Relaxed structures from a DFT study of these cases:
- Ti on Al's site with added H near the interface of amorphous Al2O3 on amorphous InGaZnO4
- Ti on Al's site near the interface of amorphous Al2O3 on amorphous InGaZnO4

They can include metastable forms and reference structures, such as a clean host or a free molecule. Learned potentials proposed many of the starting structures, and made any amorphous part.

A periodic cell (Al51Ga20HIn20O158TiZn20, charge +1, net moment 1 μB), relaxed in HSE06:
271
Lattice="11 0 0 0 11 0 0 0 25.6374" pbc="T T T"
O 7.564 9.466 0.229
O 0.251 9.911 0.234
Ga 8.296 3.757 0.304
In 2.577 3.956 0.497
O 5.684 7.199 0.647
Zn 6.911 0.235 0.655
Zn 3.53 0.556 0.675
In 9.396 9.076 1.044
Ga 5.678 5.315 1.062
O 8.975 5.328 1.083
In 10.946 6.134 1.147
In 3.566 7.521 1.067
O 1.381 7.715 1.125
O 5.834 3.233 1.171
O 3.828 5.4 1.299
O 9.078 2.683 1.612
Zn 10.988 2.894 1.619
O 3.329 9.833 1.61
O 0.391 0.962 1.73
O 3.061 2.215 1.653
Zn 1.451 9.65 1.82
O 0.917 4.482 2.193
O 5.828 0.298 2.345
O 9.658 7.541 2.519
O 8.8 10.575 2.474
Ga 5.804 2.122 2.564
O 6.373 5.575 2.852
Zn 8.441 5.81 2.93
Ga 10.365 0.295 3.08
O 4.276 7.714 3.075
Ga 2.851 2.024 3.449
Zn 8.856 2.869 3.512
O 0.411 9.732 3.497
In 4.254 9.889 3.487
O 1.063 6.714 3.732
O 7.153 2.091 3.827
O 4.606 2.683 3.887
Ga 10.749 7.982 3.944
Zn 4.989 4.688 3.966
Ga 1.351 4.875 3.979
In 7.364 10.917 4.102
O 2.918 0.372 4.202
O 9.327 4.555 4.258
Zn 2.878 7.122 4.272
In 6.008 7.337 4.257
O 1.646 3.017 4.366
O 6.015 9.393 4.421
O 10.117 1.46 4.484
O 3.216 5.188 4.589
O 7.894 6.903 4.964
O 2.96 8.834 5.142
Zn 1.593 10.179 5.05
Ga 5.754 2.431 5.478
O 6.182 4.246 5.528
O 8.735 10.073 5.465
Zn 0.168 2.943 5.673
O 10.623 8.127 5.742
O 6.606 0.898 5.936
O 0.874 4.913 5.924
In 8.267 5.023 5.937
O 5.071 6.853 6.11
In 2.818 4.072 6.402
In 9.77 0.527 6.452
In 8.633 8.229 6.503
O 4.196 2.376 6.596
Zn 0.277 6.559 6.718
O 0.795 10.731 6.744
In 3.881 8.301 6.927
Zn 2.825 0.947 7.07
O 9.802 2.585 7.06
O 1.563 2.527 7.186
Zn 5.678 5.394 7.325
O 4.192 10.397 7.293
O 9.375 6.34 7.352
O 1.722 7.711 7.626
In 6.405 10.827 7.649
O 7.482 4.423 7.772
O 7.091 8.832 7.779
Ga 0.816 9.323 7.953
O 8.481 0.421 8.14
O 4.035 4.532 8.059
In 8.139 2.56 8.485
Ga 4.465 2.709 8.542
O 6.135 1.887 8.644
In 0.276 3.01 8.776
O 10.175 9.085 8.79
Zn 8.571 5.566 9.001
O 4.234 8.317 9.015
O 3.39 1.166 9.097
O 6.002 6.12 9.232
Ga 3.92 10.209 9.188
O 2.01 9.786 9.354
O 9.481 3.83 9.633
Zn 2.236 7.598 9.572
In 6.348 8.148 9.6
O 0.004 1.15 9.659
O 5.742 10.364 9.791
O 1.661 3.896 10.03
In 9.431 10.895 9.966
Zn 1.738 0.553 10.119
Ga 4.683 5.296 10.202
O 8.355 7.087 10.301
Ga 10.027 7.944 10.322
O 4.561 3.436 10.354
O 0.492 6.896 10.424
Zn 6.2 1.252 10.522
O 8.15 1.491 10.57
O 3.224 6.406 10.701
Ga 2.933 3.064 11.166
O 9.811 9.434 11.453
In 9.207 2.885 11.639
In 1.163 5.28 11.596
O 2.294 1.446 11.712
O 3.446 9.354 11.761
O 5.416 5.874 11.932
Zn 7.401 6.149 11.889
Ga 4.262 7.474 11.89
O 5.935 8.445 11.939
O 5.291 1.161 12.174
Zn 5.099 10.287 12.239
O 0.006 3.454 12.351
O 8.142 4.479 12.394
O 2.803 4.271 12.53
O 10.254 0.858 12.757
Ga 0.976 1.546 12.95
H 8.676 8.077 13.024
Ga 10.663 9.976 13.088
O 0.732 8.376 13.31
Ga 2.468 9.121 13.306
Zn 4.372 4.872 13.415
O 8.053 7.456 13.419
O 0.397 5.642 13.541
O 3.441 7.401 13.5
Ga 5.928 1.916 13.673
O 7.806 2.108 13.753
Ga 6.512 8.407 13.813
O 1.407 10.759 13.807
O 5.827 3.705 13.885
Al 7.678 3.969 14.023
O 6.2 10.175 14.083
Al 0.028 4.024 14.156
O 0.983 2.542 14.409
Al 0.642 7.053 14.499
O 9.514 10.011 14.516
In 9.261 1.095 14.869
O 9.378 3.83 14.873
O 7.27 5.4 15.026
O 3.093 9.27 15.096
O 4.109 5.671 15.343
Al 3.645 7.503 15.336
O 5.693 7.604 15.296
O 5.302 1.432 15.385
O 10.25 7.372 15.493
O 1.96 6.754 15.59
Al 1.895 10.451 15.631
Al 6.15 10.909 15.696
O 3.052 3.404 15.87
Al 5.761 5.687 15.925
Ti 8.604 6.46 15.934
Al 9.818 9.038 15.95
Al 1.402 2.532 16.133
O 0.635 4.293 16.052
Al 2.426 5.061 16.069
O 7.79 0.291 16.242
O 2.226 0.992 16.3
O 8.194 8.411 16.332
Al 4.567 2.738 16.438
O 0.425 9.724 16.375
O 10.5 1.875 16.464
Al 9.771 3.539 16.705
O 5.5 9.739 16.822
O 5.692 4.094 16.852
Al 6.557 8.265 16.958
O 8.886 5.058 17.249
O 8.037 2.748 17.255
O 6.708 6.429 17.336
O 3.893 7.648 17.284
Al 7.257 4.252 17.661
O 2.698 10.149 17.7
Al 7.872 1.102 17.811
O 2.465 5.23 17.837
O 4.268 1.893 17.94
Al 4.155 9.288 17.861
O 1.517 2.578 18.062
Al 0.945 9.582 18.095
Al 2.608 1.021 18.16
Al 2.699 6.871 18.363
O 10.308 3.493 18.518
O 1.341 7.936 18.544
O 10.197 9.098 18.634
O 6.457 0.508 18.672
Al 10.873 1.782 18.694
Al 1.132 4.306 18.66
O 6.738 8.493 18.735
O 0.864 0.213 18.843
O 9.313 0.799 18.773
O 0.091 5.736 18.907
Al 9.434 5.037 19.227
Al 7.196 6.776 19.155
O 8.926 6.817 19.339
Al 10.673 7.434 19.291
O 7.426 4.728 19.35
Al 5.085 1.487 19.493
O 4.53 9.325 19.639
Al 9.463 10.297 19.693
Al 6.358 9.953 19.82
O 3.312 0.864 19.904
O 3.44 6.731 19.957
O 1.873 4.241 20.349
O 5.927 6.382 20.343
O 0.446 1.916 20.468
O 5.956 2.788 20.464
O 7.971 10.178 20.531
Al 0.964 0.196 20.74
Al 6.127 4.616 20.799
Al 4.832 7.756 20.751
O 5.54 0.337 20.899
O 2.037 9.743 20.857
O 9.749 4.696 20.954
O 0.091 7.463 21.015
Al 3.731 10.444 20.965
Al 2.935 5.474 21.077
O 10.423 10.395 21.115
Al 1.297 3.002 21.49
O 6.188 8.775 21.462
O 4.361 4.572 21.651
Al 6.578 1.654 21.825
Al 0.04 5.774 21.82
Al 1.638 8.166 21.784
O 3.601 8.253 22.008
O 1.812 6.282 22.166
Al 7.573 9.615 22.153
O 8.239 2.345 22.255
O 7.163 4.856 22.308
Al 8.845 4.196 22.398
O 0.991 0.468 22.549
O 2.682 2.456 22.514
O 0.439 3.988 22.639
O 3.845 10.927 22.77
Al 4.133 3.364 22.926
Al 10.592 10.245 22.891
O 6.974 0.106 23.015
O 9.043 9.077 23.001
O 5.591 2.385 23.136
O 9.769 5.934 23.094
Al 2.456 0.855 23.318
O 0.746 8.855 23.282
O 5.021 6.462 23.604
Al 4.137 7.928 23.636
Al 6.565 5.766 23.713
Al 5.333 10.844 23.736
Al 9.271 7.461 23.763
Al 8.685 1.726 23.869
O 9.977 0.534 24.188
O 9.302 3.542 24.2
O 7.572 7.167 24.192
O 5.355 9.138 24.245
Al 0.089 3.93 24.328
O 4.053 3.48 24.69
O 2.822 8.064 24.77
O 2.128 0.534 24.975
Al 5.705 2.647 25.025
Al 1.032 8.397 25.013
O 6.685 4.62 25.104
O 5.184 0.814 25.232
O 7.492 1.962 25.182
O 0.993 5.126 25.225
O 10.259 7.659 25.228
Al 6.545 8.222 25.19
O 0.562 2.57 25.335
Al 0.42 0.745 25.497

A periodic cell (Al51Ga20HIn20O158TiZn20, charge +1, net moment 1 μB), relaxed in HSE06:
271
Lattice="11 0 0 0 11 0 0 0 25.6374" pbc="T T T"
O 7.574 9.461 0.236
O 0.272 9.902 0.216
Ga 8.312 3.741 0.296
In 2.593 3.962 0.479
Zn 6.926 0.233 0.663
Zn 3.556 0.559 0.685
O 5.706 7.19 0.654
In 9.411 9.079 1.044
Ga 5.695 5.307 1.064
O 8.985 5.314 1.079
In 10.953 6.132 1.145
In 3.589 7.52 1.067
O 1.4 7.707 1.127
O 5.84 3.233 1.168
O 3.843 5.398 1.303
O 3.076 2.227 1.645
O 9.093 2.675 1.613
Zn 0.004 2.895 1.603
O 3.341 9.83 1.609
O 0.399 0.96 1.719
Zn 1.462 9.651 1.806
O 0.916 4.489 2.188
O 5.827 0.301 2.348
O 9.655 7.539 2.522
O 8.799 10.577 2.479
Ga 5.803 2.126 2.562
O 6.391 5.579 2.857
Zn 8.447 5.806 2.92
Ga 10.364 0.311 3.067
O 4.304 7.719 3.077
Ga 2.861 2.043 3.437
Zn 8.85 2.884 3.504
O 0.405 9.74 3.477
In 4.266 9.902 3.481
O 1.067 6.731 3.732
O 7.154 2.094 3.822
O 4.613 2.699 3.886
Ga 10.747 7.993 3.942
Zn 4.999 4.704 3.964
Ga 1.362 4.893 3.964
In 7.37 10.93 4.112
O 2.928 0.393 4.19
O 9.317 4.561 4.271
Zn 2.885 7.141 4.254
In 6.022 7.352 4.273
O 1.657 3.037 4.351
O 6.015 9.413 4.446
O 10.114 1.47 4.48
O 3.223 5.209 4.575
O 7.898 6.928 4.995
Zn 1.589 10.207 5.013
O 2.961 8.863 5.109
Ga 5.754 2.448 5.482
O 6.184 4.26 5.535
O 8.726 10.095 5.497
Zn 0.134 2.963 5.617
O 10.627 8.148 5.739
O 0.868 4.921 5.907
In 8.246 5.041 5.945
O 6.637 0.935 5.953
O 5.078 6.878 6.132
In 2.81 4.064 6.368
In 9.755 0.555 6.47
In 8.647 8.252 6.532
O 4.196 2.373 6.588
Zn 0.297 6.575 6.697
O 0.794 10.767 6.705
In 3.877 8.344 6.894
Zn 2.811 0.967 7.02
O 9.761 2.62 7.042
O 1.535 2.509 7.114
O 4.191 10.449 7.262
Zn 5.636 5.422 7.373
O 9.398 6.354 7.362
O 1.746 7.754 7.588
In 6.414 10.855 7.654
O 7.452 4.466 7.795
O 7.082 8.854 7.798
Ga 0.815 9.35 7.892
O 3.998 4.527 8.022
O 8.459 0.472 8.176
In 8.1 2.6 8.518
Ga 4.439 2.746 8.546
O 6.103 1.916 8.676
In 0.245 2.986 8.687
O 10.14 9.16 8.674
Zn 8.571 5.572 8.993
O 4.219 8.39 8.989
O 3.354 1.21 9.12
Ga 3.919 10.3 9.142
O 5.94 6.139 9.302
O 2.007 9.832 9.31
O 10.971 1.159 9.627
O 9.5 3.856 9.62
Zn 2.329 7.751 9.557
In 6.292 8.177 9.601
O 5.727 10.396 9.793
O 1.646 3.824 9.937
In 9.374 10.983 10.02
Zn 1.682 0.542 10.134
Ga 9.985 7.992 10.131
O 8.347 7.109 10.23
O 0.527 7.065 10.304
O 4.512 3.452 10.384
Ga 4.725 5.302 10.377
Zn 6.193 1.272 10.561
O 8.135 1.601 10.626
O 3.224 6.463 10.72
Ga 2.865 3 11.148
In 1.292 5.423 11.274
O 9.761 9.407 11.365
O 2.148 1.431 11.747
In 9.293 3.065 11.657
Zn 7.496 6.365 11.931
O 3.36 9.287 11.859
Ga 4.23 7.495 12.029
O 5.921 8.457 11.988
O 5.386 5.922 12.067
O 5.201 1.118 12.174
O 10.802 4.38 12.292
O 7.925 4.52 12.293
Zn 5.012 10.25 12.314
O 2.661 4.301 12.408
O 10.142 1.434 12.809
Ga 0.971 1.251 13.142
Ga 9.835 8.848 13.141
O 8.303 7.704 13.295
O 0.579 8.106 13.43
Ga 2.286 9.08 13.359
Zn 4.026 4.998 13.505
O 3.278 7.326 13.584
Ga 5.734 1.869 13.711
O 5.419 3.674 13.782
Al 7.126 4.035 13.751
Ga 6.703 8.475 13.814
O 7.587 2.292 13.893
Al 0.329 4.092 13.923
O 1.447 10.69 13.939
O 6.249 10.228 14.081
O 1.12 2.616 14.321
O 1.265 5.434 14.431
H 9.15 4.7 14.461
O 9.539 9.999 14.517
In 9.184 1.123 14.738
O 9.733 4.024 14.812
O 7.266 5.346 14.937
Al 0.79 7.045 14.875
O 3.146 9.285 15.086
O 5.745 7.621 15.229
O 5.232 1.413 15.435
O 4.078 5.727 15.39
Al 3.707 7.575 15.41
O 10.24 7.362 15.623
Al 1.948 10.429 15.714
Al 6.169 10.932 15.709
O 3.006 3.435 15.893
Al 5.756 5.678 15.905
Ti 8.559 6.479 16.045
Al 9.803 9.088 16.045
Al 1.369 2.512 16.148
Al 2.336 5.109 16.051
O 2.054 7.033 16.077
O 7.826 0.275 16.213
O 10.474 1.887 16.245
O 2.236 1.004 16.329
O 8.147 8.424 16.314
O 0.443 9.712 16.418
Al 4.503 2.753 16.467
O 0.64 4.181 16.587
Al 9.865 3.507 16.773
O 5.71 4.073 16.796
O 5.512 9.779 16.823
Al 6.49 8.26 16.955
O 8.065 2.696 17.218
O 8.87 4.999 17.2
O 6.731 6.422 17.283
O 4.11 7.689 17.339
Al 7.265 4.165 17.643
O 2.704 10.132 17.688
Al 7.92 1.065 17.799
O 2.584 5.213 17.848
Al 4.199 9.34 17.904
O 4.265 1.905 17.975
Al 0.952 9.549 18.135
Al 2.609 1.011 18.206
O 1.48 2.463 18.167
Al 2.743 6.894 18.247
Al 1.15 4.295 18.487
O 10.207 3.389 18.608
O 1.373 7.927 18.618
O 10.179 9.044 18.599
O 6.49 0.495 18.669
O 6.745 8.472 18.727
O 9.356 0.745 18.767
O 0.865 0.147 18.935
Al 10.894 1.76 18.886
O 0.073 5.686 18.859
Al 7.202 6.75 19.136
O 7.419 4.698 19.316
Al 9.439 4.979 19.255
O 8.93 6.768 19.301
Al 10.691 7.375 19.279
Al 5.111 1.468 19.504
O 4.562 9.342 19.661
Al 9.498 10.244 19.701
Al 6.39 9.935 19.834
O 3.348 0.823 19.922
O 3.47 6.75 19.9
O 1.864 4.224 20.282
O 5.951 6.364 20.337
O 5.976 2.774 20.463
O 8.002 10.15 20.537
O 0.448 1.853 20.601
Al 4.843 7.734 20.731
Al 0.984 0.129 20.813
Al 6.127 4.6 20.791
O 5.585 0.329 20.912
O 2.07 9.704 20.887
O 9.748 4.685 20.98
Al 2.94 5.462 20.971
O 0.076 7.425 21.01
Al 3.759 10.413 20.997
O 10.438 10.33 21.142
Al 1.341 3.029 21.471
O 6.211 8.755 21.459
O 4.358 4.559 21.61
Al 6.592 1.646 21.829
Al 0.06 5.748 21.827
Al 1.652 8.118 21.769
O 3.636 8.232 22.005
O 1.845 6.26 22.109
Al 7.589 9.597 22.163
O 8.25 2.328 22.255
O 7.167 4.841 22.304
Al 8.842 4.173 22.41
O 2.697 2.431 22.503
O 1.02 0.365 22.617
O 0.489 4 22.636
O 3.875 10.917 22.786
Al 4.14 3.366 22.907
Al 10.6 10.187 22.923
O 7.002 0.094 23.032
O 9.048 9.051 23.027
O 5.604 2.39 23.131
O 9.801 5.908 23.123
Al 2.482 0.842 23.335
O 0.741 8.771 23.282
O 5.031 6.432 23.621
Al 4.159 7.904 23.632
Al 6.579 5.75 23.713
Al 9.293 7.434 23.778
Al 5.361 10.827 23.751
Al 8.691 1.697 23.867
O 9.981 0.513 24.198
O 9.317 3.523 24.19
O 7.589 7.144 24.199
O 5.379 9.118 24.246
Al 0.101 3.939 24.315
O 4.063 3.481 24.675
O 2.846 8.053 24.771
O 2.156 0.55 24.996
Al 5.718 2.651 25.016
Al 1.052 8.369 25.015
O 6.701 4.602 25.1
O 5.205 0.811 25.234
O 7.505 1.958 25.184
O 1.006 5.13 25.222
Al 6.568 8.207 25.194
O 0.57 2.572 25.322
O 10.265 7.647 25.252
Al 0.436 0.743 25.483

A periodic cell (Al51Ga20HIn20O158TiZn20, charge -1, net moment 1 μB), relaxed in HSE06:
271
Lattice="11 0 0 0 11 0 0 0 25.6374" pbc="T T T"
O 7.573 9.476 0.23
O 0.259 9.9 0.204
Ga 8.276 3.75 0.28
In 2.576 3.959 0.49
Zn 6.835 0.234 0.571
O 5.691 7.188 0.609
Zn 3.591 0.535 0.675
O 8.975 5.328 1.021
Ga 5.68 5.311 1.077
In 10.951 6.122 1.129
In 3.577 7.535 1.06
O 1.383 7.693 1.08
In 9.402 9.076 1.094
O 5.849 3.235 1.152
O 3.827 5.414 1.276
O 3.337 9.755 1.537
O 3.054 2.218 1.607
O 9.039 2.685 1.588
Zn 10.954 2.867 1.604
O 0.381 0.942 1.7
Zn 1.465 9.626 1.8
O 5.586 0.334 2.097
O 0.9 4.453 2.17
Ga 5.812 2.082 2.536
O 9.697 7.494 2.527
O 8.868 10.481 2.622
O 6.404 5.581 2.852
Zn 8.451 5.76 2.885
Ga 10.438 0.284 3.122
O 4.378 7.733 3.075
Ga 2.9 2.003 3.408
In 4.384 9.909 3.382
Zn 8.827 2.814 3.515
O 0.472 9.697 3.497
O 1.155 6.706 3.683
O 7.147 1.922 3.798
O 4.643 2.667 3.871
Ga 1.379 4.852 3.947
Zn 5.059 4.687 4.02
Ga 10.811 7.933 3.953
O 2.966 0.315 4.072
O 9.242 4.535 4.226
Zn 2.969 7.118 4.282
In 6.104 7.395 4.313
O 6.178 9.469 4.313
O 10.098 1.498 4.431
O 1.706 2.979 4.351
In 7.641 10.915 4.409
O 3.248 5.171 4.551
Zn 1.699 10.13 5.013
O 7.954 6.966 5.095
O 3.085 8.816 5.171
Ga 5.756 2.354 5.496
O 6.222 4.159 5.541
Zn 0.111 2.793 5.612
O 10.731 8.064 5.749
O 0.834 4.829 5.834
O 8.925 10.149 5.861
In 8.266 5.035 5.956
O 6.7 0.912 6.08
O 5.14 6.819 6.129
In 2.791 3.961 6.293
O 4.157 2.254 6.542
Zn 0.354 6.468 6.706
In 8.785 8.218 6.713
O 1.01 10.662 6.774
In 3.972 8.27 6.975
In 9.959 0.411 7.12
Zn 2.783 0.86 7.094
O 1.504 2.479 7.142
O 9.75 2.523 7.134
Zn 5.65 5.36 7.4
O 9.473 6.254 7.387
O 4.275 10.367 7.376
O 1.858 7.569 7.632
O 7.471 4.462 7.818
In 6.451 10.827 7.811
O 3.974 4.455 7.946
O 7.083 8.802 7.878
Ga 0.93 9.163 7.883
Ga 4.398 2.697 8.49
O 8.408 0.396 8.562
In 8.076 2.593 8.569
O 10.226 8.908 8.552
O 6.064 1.9 8.666
In 0.27 3.043 8.732
Zn 8.6 5.571 9.027
O 3.31 1.186 9.106
O 4.26 8.299 9.093
Ga 3.912 10.201 9.24
O 10.911 1.01 9.327
O 5.947 6.066 9.328
O 2.021 9.728 9.352
Zn 2.319 7.598 9.627
O 9.538 3.882 9.652
In 6.348 8.102 9.685
Zn 1.615 0.504 10.022
O 5.641 10.429 9.992
O 1.58 3.848 10.101
Ga 10.038 7.997 10.189
O 8.386 7.079 10.317
O 4.526 3.409 10.352
Ga 4.753 5.258 10.431
In 9.358 0.275 10.548
O 0.556 7.027 10.526
Zn 6.055 1.46 10.605
O 7.979 1.862 10.717
O 3.234 6.368 10.813
Ga 2.883 2.959 11.139
O 9.77 9.412 11.438
O 2.092 1.393 11.644
In 1.321 5.382 11.63
In 9.297 3.207 11.681
O 3.374 9.274 11.833
Ga 4.235 7.477 12.047
O 5.929 8.433 12.028
O 5.42 5.906 12.107
Zn 7.569 6.32 12.07
Zn 5.048 10.29 12.145
O 5.081 1.2 12.23
O 10.145 1.266 12.414
O 2.837 4.169 12.497
O 10.774 4.339 12.541
O 7.937 4.51 12.458
Ga 0.92 1.27 13.026
Ga 9.828 8.908 13.243
Ga 2.284 9.082 13.326
O 8.317 7.744 13.418
Zn 4.319 4.825 13.456
O 0.537 8.139 13.528
O 3.233 7.37 13.57
Ga 5.809 1.89 13.715
O 7.654 2.042 13.801
Ga 6.678 8.505 13.819
O 1.448 10.72 13.852
O 5.746 3.688 14.055
Al 7.601 3.901 14.071
O 6.28 10.254 14.078
Al 10.986 4.133 14.31
O 1.231 5.438 14.35
O 0.776 2.495 14.35
H 9.66 5.865 14.548
O 9.563 10.038 14.667
In 9.238 1.15 14.84
O 9.304 3.547 14.894
Al 0.722 7.024 14.91
O 7.323 5.461 14.992
O 3.147 9.321 15.074
O 5.711 7.622 15.225
O 4.077 5.726 15.31
O 5.233 1.413 15.439
Al 3.697 7.595 15.359
Al 1.943 10.489 15.595
Al 6.184 10.947 15.697
O 2.956 3.42 15.781
Al 5.748 5.695 15.85
Al 2.372 5.116 15.893
Ti 8.708 6.472 15.855
O 10.354 7.434 15.943
O 2.064 7.023 16.045
Al 1.314 2.499 16.114
O 7.816 0.312 16.282
O 2.246 1.026 16.286
O 0.44 4.145 16.269
O 8.145 8.31 16.267
Al 9.825 9.138 16.284
Al 4.493 2.786 16.392
O 0.515 9.784 16.382
O 10.469 1.774 16.569
Al 9.727 3.467 16.743
O 5.657 4.122 16.794
O 5.538 9.764 16.793
Al 6.479 8.216 16.925
O 8.883 5.117 17.137
O 7.985 2.807 17.292
O 6.659 6.388 17.328
O 4.073 7.704 17.302
Al 7.207 4.344 17.613
O 2.459 5.197 17.725
O 2.757 10.208 17.726
Al 7.847 1.152 17.829
O 4.244 1.988 17.938
Al 4.213 9.348 17.861
Al 2.62 1.079 18.146
O 1.483 2.552 18.069
Al 2.661 6.897 18.122
Al 1.032 9.627 18.063
O 10.093 9.134 18.392
Al 1.097 4.315 18.509
O 1.328 7.988 18.549
O 10.225 3.485 18.555
O 6.421 0.528 18.654
Al 10.842 1.778 18.673
O 6.721 8.497 18.698
O 9.266 0.826 18.81
O 0.061 5.747 18.806
O 0.827 0.196 18.853
Al 7.181 6.788 19.13
Al 9.425 5.048 19.218
Al 10.668 7.436 19.193
O 7.441 4.778 19.31
O 8.919 6.846 19.28
Al 5.078 1.535 19.469
O 4.538 9.374 19.633
Al 9.458 10.287 19.63
O 3.408 6.758 19.805
Al 6.351 9.967 19.803
O 3.314 0.908 19.884
O 1.825 4.253 20.25
O 5.909 6.399 20.315
O 5.971 2.827 20.419
O 0.419 1.902 20.468
O 7.976 10.146 20.488
Al 0.945 0.191 20.728
Al 4.786 7.762 20.676
Al 6.105 4.643 20.778
O 2.05 9.759 20.826
O 5.543 0.382 20.881
O 9.735 4.736 20.936
Al 2.902 5.498 20.923
O 0.063 7.487 20.93
Al 3.726 10.488 20.927
O 10.428 10.326 21.056
Al 1.284 3.037 21.424
O 6.162 8.79 21.426
O 4.316 4.591 21.565
Al 1.629 8.165 21.718
Al 6.571 1.691 21.798
Al 0.024 5.804 21.778
O 3.583 8.208 21.963
O 1.793 6.286 22.059
Al 7.559 9.612 22.118
O 8.239 2.356 22.221
O 7.161 4.877 22.275
Al 8.842 4.212 22.38
O 0.979 0.429 22.535
O 2.659 2.465 22.469
O 0.431 4.002 22.6
O 3.824 10.926 22.722
Al 4.099 3.41 22.88
Al 10.578 10.219 22.859
O 6.963 0.11 22.97
O 9.025 9.076 22.971
O 5.586 2.467 23.074
O 9.771 5.963 23.067
O 0.724 8.816 23.239
Al 2.442 0.865 23.296
O 5.009 6.433 23.564
Al 4.13 7.899 23.595
Al 6.56 5.768 23.697
Al 5.318 10.823 23.669
Al 8.692 1.732 23.837
Al 9.265 7.473 23.76
O 9.965 0.52 24.145
O 9.298 3.551 24.157
O 7.562 7.174 24.168
O 5.357 9.124 24.205
Al 0.091 3.918 24.295
O 4.034 3.507 24.648
O 2.818 8.045 24.726
O 2.147 0.545 24.958
Al 5.694 2.68 24.973
Al 1.03 8.383 24.985
O 5.159 0.845 25.105
O 7.479 1.966 25.128
O 6.675 4.612 25.07
O 0.993 5.111 25.196
O 10.241 7.67 25.224
Al 6.552 8.233 25.179
O 0.525 2.55 25.302
Al 0.433 0.728 25.479
